Crystal & System & Theory & Remark & Result \\
\hline
Ga vacancy with added H near the interface of amorphous Al$_2$O$_3$ on amorphous InGaZnO$_4$ & 2.2 Å into the amorphous InGaZnO4 from interface 1 & TASK & one site in one model; one charge is only metastable; the glass itself may hold the carrier; the passivant doesn't stay bonded at the defect; includes a wider rearrangement of the stack; its depth differs with its charge; the same calculation in HSE06 missed its lab check & defect level (+3/+2) above E$_V$ of a-InGaZnO$_4$ -0.86 eV; defect level (+1/0) above E$_V$ of a-InGaZnO$_4$ -0.07 eV \\
vacant O site near the boundary between non-crystalline SiO$_2$ and non-crystalline InGaZnO$_4$ (model 2) & 1.7 Å into the amorphous SiO2 from interface 1 & r²SCAN & one site in one model; includes a wider rearrangement of the stack; the same calculation in HSE06 missed its lab check & defect level (+2/0) above E$_V$ of a-InGaZnO$_4$ 1.39 eV \\